First-principles data

Crystal & Space group & Functional & Calculated band gap [eV] \\
\hline
Al$_{4}$Te$_{3}$O$_{3}$ & Cm, No. 8 & DSH & 2.64 \\